{"compound": "intermetallic TiMoPt4Ag2", "space_group": "No. 115", "method": "DFT-LDA", "remark": "doubtful: it includes the strain energy of another functional's geometry", "energy of formation [eV per atom]": -0.11}
{"compound": "Ga2SSe2", "space_group": "No. 71", "method": "SCAN", "remark": "doubtful: it includes the strain energy of another functional's geometry", "energy of formation [eV per atom]": -0.39}
{"compound": "NbInF3 (niobium indium fluoride)", "space_group": "No. 221", "method": "RPA@r2SCAN", "energy of formation [eV per atom]": -1.76}
{"compound": "HfTiSn2S8", "space_group": "P3m1", "method": "HSE06+D3(BJ)", "remark": "doubtful: it includes the strain energy of another functional's geometry", "energy of formation [eV per atom]": -1.13}
{"compound": "Zr2NiAu", "space_group": "Pmc21", "method": "MACE-MPA-0 (machine-learned potential)", "energy of formation [eV per atom]": -0.43}
{"compound": "Au4Cu", "space_group": "I4/mmm", "method": "DFT (PBEsol)", "energy of formation [eV per atom]": -0.03}
{"compound": "intermetallic VPt3Zn2", "space_group": "No. 123", "method": "RPA@r2SCAN", "remark": "doubtful: it includes the strain energy of another functional's geometry", "energy of formation [eV per atom]": -0.63}
{"compound": "CaSiN2 (calcium silicon nitride)", "space_group": "No. 122", "method": "LAK", "energy of formation [eV per atom]": -1.39}
{"compound": "CH3Cl", "space_group": "P21/c", "method": "PET-OMat-S+D3(BJ) (machine-learned potential)", "energy of formation [eV per atom]": -0.37}
{"compound": "intermetallic Fe2Rh5Cu", "space_group": "No. 139", "method": "DFT-LDA", "remark": "doubtful: it includes the strain energy of another functional's geometry", "energy of formation [eV per atom]": 0.05}
{"compound": "Mn4SnSe8 (manganese tin selenide)", "space_group": "No. 166", "system": "FM", "method": "DFT (PBEsol)", "energy of formation [eV per atom]": -0.39}
{"compound": "Co3AuNi4", "space_group": "Cm", "method": "optPBE-vdW", "remark": "doubtful: it includes the strain energy of another functional's geometry", "energy of formation [eV per atom]": 0.14}
{"compound": "intermetallic Hf2RuAl3", "space_group": "No. 194", "method": "r2SCAN+SOC", "energy of formation [eV per atom]": -0.66}
{"compound": "La3S4", "space_group": "R-3m", "method": "HSE06 hybrid DFT", "remark": "doubtful: it includes the strain energy of another functional's geometry", "energy of formation [eV per atom]": -2.26, "experiment": "La3S4 (I-43d): formation enthalpy -401 kcal/mol (298 K)"}
{"compound": "Hf3NbS8 (hafnium niobium sulfide)", "space_group": "No. 166", "method": "HSE06+D3(BJ)", "remark": "doubtful: it includes the strain energy of another functional's geometry", "energy of formation [eV per atom]": -1.64}
{"compound": "Mn2CSb", "space_group": "No. 194", "method": "AM05", "energy of formation [eV per atom]": 0.11}
{"compound": "AlCoPtY3Mg3", "space_group": "No. 174", "method": "DFT (PBEsol)", "energy of formation [eV per atom]": -0.41}
{"compound": "Zr2HfS3Se3", "space_group": "No. 8", "method": "r2SCAN+rVV10", "remark": "doubtful: it includes the strain energy of another functional's geometry", "energy of formation [eV per atom]": -1.72}
{"compound": "Hg2PbSTe2", "space_group": "No. 156", "method": "HSE06 hybrid DFT", "remark": "doubtful: it includes the strain energy of another functional's geometry", "energy of formation [eV per atom]": -0.27}
{"compound": "intermetallic PdIn3Bi3", "space_group": "No. 107", "method": "SCAN", "remark": "doubtful: it includes the strain energy of another functional's geometry", "energy of formation [eV per atom]": -0.01}
{"compound": "Ta3Nb4Co6", "space_group": "R-3m", "method": "PET-OMat-S (machine-learned potential)", "energy of formation [eV per atom]": -0.22}
{"compound": "C4H10F4SnS2", "space_group": "No. 14", "method": "rVV10", "energy of formation [eV per atom]": -0.76}
{"compound": "NbMoO5 (niobium molybdenum oxide)", "space_group": "No. 51", "method": "DFT (PBEsol)", "energy of formation [eV per atom]": -2.26}
{"compound": "Mg2NiSe4", "space_group": "Imma", "method": "DFT (PBEsol)", "remark": "doubtful: it relaxed to a cell whose proportions differ from the given one's by over 8%", "energy of formation [eV per atom]": -0.62}
{"compound": "InCdGaF6 (indium cadmium gallium fluoride)", "space_group": "No. 149", "method": "HSE06 hybrid DFT", "remark": "doubtful: it includes the strain energy of another functional's geometry", "energy of formation [eV per atom]": -2.39}
{"compound": "SnBiTe3 (tin bismuth telluride)", "space_group": "No. 148", "method": "PBEsol+D3(BJ)", "energy of formation [eV per atom]": -0.14}
{"compound": "intermetallic Pt3Ni4", "space_group": "No. 146", "method": "HSE06 hybrid DFT", "energy of formation [eV per atom]": -0.28}
{"compound": "intermetallic NiPtCuAl3", "space_group": "No. 25", "method": "HSE06 hybrid DFT", "remark": "doubtful: it includes the strain energy of another functional's geometry", "energy of formation [eV per atom]": -0.34}
{"compound": "IrCu", "space_group": "Pm-3m", "method": "optB86b-vdW", "energy of formation [eV per atom]": 0.31}
{"compound": "Au2InGaTe4", "space_group": "I-42m", "method": "DFT (PBEsol)", "energy of formation [eV per atom]": -0.18}
{"compound": "intermetallic Mg3Cu3Bi4", "space_group": "No. 215", "method": "DFT (PBEsol)", "energy of formation [eV per atom]": 0.13}
{"compound": "KIrTe2 (potassium iridium telluride)", "space_group": "No. 164", "method": "HSE06 hybrid DFT", "energy of formation [eV per atom]": -0.71}